Simulation summary

We ran r2SCAN on Mg$_2$SiO$_4$ (001) (Fddd) (10.8 Å thick film) and found that its VBM depth below vacuum is 7.1 eV.